DFT results

* 4H-CSi (space group #186), C vacancy defect, 4H polytype, charge -1, spin 1/2, on the quasi-cubic site of C, about Cs symmetry, nucleus: Si with 3 C at 1.95 to 2.07 Å and 1 Si at 2.55 Å, 2.77 Å from the atom with the most spin: DFT-HSE06 site spin magnetisation (Voronoi-cell integration) 0.109 electrons, s-orbital spin population in the atom's PAW sphere -0.002 electrons, PAW-sphere p spin population of the atom 0.005 electrons, atomic d spin population ρd (PAW sphere) 0.022 electrons
* zircon-type HfO4Si, oxygen–hafnium divacancy, charge -3, spin 1/2, about Cs symmetry, nucleus: Hf with 8 O at 2.11 to 2.26 Å, 3.65 Å from the atom with the most spin: DD-PBE0 on HSE06 geometries site spin magnetisation (Voronoi-cell integration) 0.012 electrons
* beta-N4Si3, P dopant on a Si site, charge 0, spin 1/2, about C1 symmetry, nucleus: P with 4 N at 1.67 to 1.81 Å, part of the defect and with the most spin: DD-PBE0 on HSE06 geometries (remark: this charge is never the stable one) site spin magnetisation (Voronoi-cell integration) 0.381 electrons
* diamond cubic Si, complex formed by the C interstitial and substitutional As, charge 0, spin 1/2, about Cs symmetry, nucleus: Si with 4 Si at 2.32 to 2.36 Å, 3.32 Å from the atom with the most spin, mean of 2 alike: r2SCAN on HSE06 geometries (remark: sensitive to the k-mesh) site spin magnetisation (Voronoi-cell integration) 0.035 electrons
* HfO2 (space group #29), C dopant on an O site, charge -1, spin 1/2, on the O site with 4 Hf at a mean 2.18 Å, about C1 symmetry, nucleus: Hf with 6 O at 2.05 to 2.26 Å and 1 C at 2.13 Å, 2.13 Å from the atom with the most spin: DD-PBE0 on HSE06 geometries (remark: the electron may be partly the host's own) site spin magnetisation (Voronoi-cell integration) 0.004 electrons
* sinoite (N2OSi2), Sb dopant on a Si site, charge 0, spin 1/2, about C1 symmetry, nucleus: Si with 1 O at 1.60 Å and 3 N at 1.69 to 1.75 Å, 3.07 Å from the atom with the most spin: PBEsol on HSE06 geometries site spin magnetisation (Voronoi-cell integration) 0.011 electrons
* alpha-quartz SiO2 (space group P3221), As on Si's site next to N on O's site, charge -1, spin 1/2, about C1 symmetry, nucleus: Si with 4 O at 1.61 to 1.62 Å, 3.14 Å from the atom with the most spin: r2SCAN on HSE06 geometries (remark: this charge is never the stable one) site spin magnetisation (Voronoi-cell integration) 0.006 electrons
* zinc blende GaP, phosphorus–gallium divacancy, charge +2, spin 1, about Cs symmetry, nucleus: P with 4 Ga at 2.36 to 2.37 Å, 7.63 Å from the atom with the most spin, mean of 2 alike: r2SCAN on HSE06 geometries site spin magnetisation (Voronoi-cell integration) 0.035 electrons
* zinc-blende SiGe (space group F-43m), interstitial H, an ordered alloy, charge 0, spin 1/2, about C3v symmetry, nucleus: Ge with 4 Si at 2.38 to 2.41 Å and 1 H at 2.69 Å, 3.86 Å from the atom with the most spin, mean of 3 alike: r2SCAN on HSE06 geometries (remark: this charge is never the stable one; probably depends on the cell's size; sensitive to the k-mesh) site spin magnetisation (Voronoi-cell integration) 0.018 electrons
* GaInO4Zn (space group #10), S dopant on an O site, Ga and Zn ordered in rows, charge +1, spin 1/2, on the O site with 2 Ga and 2 Zn at a mean 2.03 Å, about Cs symmetry, nucleus: Ga with 3 O at 1.82 to 1.89 Å and 1 S at 2.25 Å, 2.25 Å from the atom with the most spin, mean of 2 alike: PBEsol on HSE06 geometries (remark: this charge is never the stable one) site spin magnetisation (Voronoi-cell integration) -0.003 electrons
* anatase O2Ti (space group #141), Fe dopant on a Ti site, charge +2, spin 2, about Cs symmetry, nucleus: Fe with 6 O at 1.78 to 1.90 Å, part of the defect and with the most spin: DFT-HSE06 (remark: a lower, rearranged state exists) site spin magnetisation (Voronoi-cell integration) 2.713 electrons, s-orbital spin population in the atom's PAW sphere 0.011 electrons, PAW-sphere p spin population of the atom 0.021 electrons, atomic d spin population ρd (PAW sphere) 2.657 electrons
* zinc-blende GaAs (space group F-43m), vacancy of Ga, charge -2, spin 1/2, about C3v symmetry, nucleus: Ga with 4 As at 2.45 to 2.46 Å, 4.73 Å from the atom with the most spin, mean of 3 alike: r2SCAN on HSE06 geometries (remark: sensitive to the k-mesh) site spin magnetisation (Voronoi-cell integration) -0.001 electrons
* 2H-AlN, complex formed by an Al vacancy defect and a C dopant on a N site, charge -1, spin 1/2, about Cs symmetry, nucleus: C with 3 Al at 1.93 to 1.94 Å, part of the defect, 3.4 Å from the atom with the most spin: r2SCAN on HSE06 geometries (remark: this charge is never the stable one) site spin magnetisation (Voronoi-cell integration) -0.014 electrons